Calculated properties

With LAK on r²SCAN geometries, we obtain for a Ga atom (bonded to 4 O; 2.43 Å from the defect) at interstitial H (charge +1; as a hydroxyl; nearest metals Ga at 2.4 Å, Ga at 2.5 Å, Ga at 3.0 Å, Ga at 3.1 Å and Ga at 3.2 Å) in Ga2O3 in the amorphous phase (remark: such values missed their lab check; a learned potential made the glass; the sign means little, as η is near 1) a quadrupole coupling C_Q of ⁷¹Ga of -16.9 MHz.

Calculations on a Ga atom (bonded to 4 O; 3.75 Å from the defect) at an O vacancy (charge +2; the missing O was bonded to 2 In and 1 Ga; nearest metals In at 2.3 Å, In at 2.4 Å, Ga at 3.3 Å, In at 3.4 Å and In at 3.6 Å) in amorphous In-Ga-O with In:Ga = 1:1 with LAK on r²SCAN geometries (remark: such values missed their lab check; a learned potential made the glass) yield a quadrupole coupling C_Q of ⁷¹Ga of -14.1 MHz.

Calculations on a Ga atom (bonded to 4 O; 3.15 Å from the defect) at interstitial H (charge +1; as a hydroxyl; nearest metals Ga at 2.3 Å, Ga at 2.6 Å, In at 2.7 Å, Ga at 2.8 Å and In at 3.0 Å) in amorphous 1:2:1 indium-gallium-zinc oxide with r²SCAN (remark: such values missed their lab check; a learned potential made the glass; the sign means little, as η is near 1) yield a quadrupole coupling C_Q of ⁷¹Ga of -17.3 MHz and a field-gradient asymmetry η of 0.95.

With LAK on r²SCAN geometries, we obtain for a Ga atom (bonded to 5 O; 3.53 Å from the defect) at an O vacancy holding one H (charge -1; as H on metal; the missing O was bonded to 3 Ga and 1 Zn; nearest metals Ga at 1.5 Å, Ga at 1.8 Å, Zn at 2.2 Å, Ga at 2.4 Å and Zn at 3.4 Å) in amorphous In-Ga-Zn oxide (In:Ga:Zn = 1:4:1) (remark: such values missed their lab check; a learned potential made the glass; it may ionize in a larger cell; metals trap two of the electrons, and in HSE06 such forms are almost never as stable as charge +1) a quadrupole coupling C_Q of ⁷¹Ga of 12.8 MHz.

Calculations on a Ga atom (bonded to 5 O; 1.92 Å from the defect) at an O vacancy (charge +2; the missing O was bonded to 3 Ga; nearest metals Ga at 1.9 Å, Ga at 2.2 Å, Ga at 2.3 Å, Ga at 3.0 Å and Ga at 3.5 Å) in amorphous Ga-Zn-O with Ga:Zn = 5:1 with LAK on r²SCAN geometries (remark: such values missed their lab check; a learned potential made the glass; the sign means little, as η is near 1) yield a quadrupole coupling C_Q of ⁷¹Ga of 15.1 MHz.

With HSE06 on r²SCAN geometries, we obtain for a Ga atom (bonded to 5 O at 1.83 to 2.18 Å) in amorphous Ga-Zn oxide (Ga:Zn = 2:1) (defect-free, quenched sample 5) (remark: such values missed their lab check; a learned potential made the glass; the sign means little, as η is near 1) a quadrupole coupling C_Q of ⁷¹Ga of 19.2 MHz.

With HSE06 on r²SCAN geometries, we obtain for a Ga atom (bonded to 4 O at 1.78 to 1.91 Å) in amorphous In-Ga-O with In:Ga = 1:2 (defect-free, melt-quenched sample 8) (remark: such values missed their lab check; a learned potential made the glass) a quadrupole coupling C_Q of ⁷¹Ga of 18.5 MHz.

With HSE06 on r²SCAN geometries, we obtain for a Ga atom (bonded to 4 O; to 5 O without the defect; 2.33 Å from the defect) at interstitial H (charge +1; as a hydroxyl; nearest metals Ga at 2.3 Å, Ga at 2.3 Å, Zn at 2.4 Å, Ga at 2.7 Å and Zn at 3.0 Å) in amorphous Ga-Zn oxide (Ga:Zn = 1:1) (remark: such values missed their lab check; a learned potential made the glass; includes a lasting rearrangement of the glass) a quadrupole coupling C_Q of ⁷¹Ga of 25.8 MHz.

With r²SCAN, we obtain for a Ga atom (bonded to 4 O at 1.81 to 1.85 Å) in amorphous In-Ga-O with In:Ga = 2:1 (defect-free, melt-quenched sample 6) (remark: such values missed their lab check; a learned potential made the glass; the sign means little, as η is near 1) a quadrupole coupling C_Q of ⁷¹Ga of 12.1 MHz and a field-gradient asymmetry η of 0.94.

With r²SCAN, we obtain for a Ga atom (bonded to 5 O; 3.53 Å from the defect) at interstitial H (charge -1; as H on metal; nearest metals Ga at 1.9 Å, In at 1.9 Å, Ga at 3.0 Å, Ga at 3.2 Å and Ga at 3.5 Å) in amorphous In-Ga-O with In:Ga = 1:5 (remark: such values missed their lab check; a learned potential made the glass; usually not the lowest form at this charge; the sign means little, as η is near 1) a quadrupole coupling C_Q of ⁷¹Ga of 13.6 MHz and a field-gradient asymmetry η of 0.99.

With LAK on r²SCAN geometries, we obtain for a Ga atom (bonded to 4 O; 3.58 Å from the defect) at an O vacancy holding two H (charge 0; as two H on metals; the missing O was bonded to 1 Ga and 3 Zn; nearest metals Zn at 1.9 Å, Zn at 2.0 Å, Zn at 2.5 Å, Ga at 3.2 Å and Zn at 3.3 Å) in amorphous In-Ga-Zn oxide (In:Ga:Zn = 2:1:3) (remark: such values missed their lab check; a learned potential made the glass) a quadrupole coupling C_Q of ⁷¹Ga of 14.3 MHz.

Calculations on a Ga atom (bonded to 4 O at 1.80 to 1.92 Å) in amorphous Ga-Zn oxide (Ga:Zn = 1:5) (defect-free, quenched sample 3) with r²SCAN (remark: such values missed their lab check; a learned potential made the glass) yield a quadrupole coupling C_Q of ⁷¹Ga of 12.5 MHz and a field-gradient asymmetry η of 0.89.

Calculations on a Ga atom (neighbours O at 1.85, 1.86 and 1.93 Å; H at 1.57 Å; nearest metal Zn at 3.02 Å; 1.57 Å from the defect) at an O vacancy holding two H (charge 0; as two H on metals; the missing O was bonded to 1 Ga and 3 Zn; nearest metals Ga at 1.7 Å, Zn at 2.2 Å, Zn at 2.4 Å, Zn at 2.5 Å and Zn at 3.3 Å) in amorphous Ga-Zn-O with Ga:Zn = 1:2 with HSE06 on r²SCAN geometries (remark: such values missed their lab check; a learned potential made the glass; includes a lasting rearrangement of the glass) yield a quadrupole coupling C_Q of ⁷¹Ga of 20.1 MHz and a field-gradient asymmetry η of 0.81.

With r²SCAN, we obtain for a Ga atom (bonded to 4 O at 1.81 to 1.89 Å) in amorphous 3:2:1 indium-gallium-zinc oxide (defect-free, melt-quenched sample 7) (remark: such values missed their lab check; a learned potential made the glass) a quadrupole coupling C_Q of ⁷¹Ga of -18.8 MHz and a field-gradient asymmetry η of 0.31.

Calculations on a Ga atom (bonded to 6 O at 1.93 to 2.15 Å) in amorphous In-Ga-O with In:Ga = 3:1 (defect-free, melt-quenched sample 5) with HSE06 on r²SCAN geometries (remark: such values missed their lab check; a learned potential made the glass) yield a quadrupole coupling C_Q of ⁷¹Ga of 10.0 MHz.

Calculations on a Ga atom (bonded to 4 O at 1.85 to 1.91 Å) in amorphous 1:1:2 indium-gallium-zinc oxide (defect-free, melt-quenched sample 7) with HSE06 on r²SCAN geometries (remark: such values missed their lab check; a learned potential made the glass) yield a quadrupole coupling C_Q of ⁷¹Ga of 11.7 MHz.

Calculations on a Ga atom (bonded to 4 O; 3.43 Å from the defect) at interstitial H (charge +1; as a hydroxyl; nearest metals Ga at 2.4 Å, Ga at 2.7 Å, Ga at 2.7 Å, Ga at 3.4 Å and In at 3.5 Å) in amorphous 2:3:1 indium-gallium-zinc oxide with LAK on r²SCAN geometries (remark: such values missed their lab check; a learned potential made the glass) yield a quadrupole coupling C_Q of ⁷¹Ga of 24.7 MHz.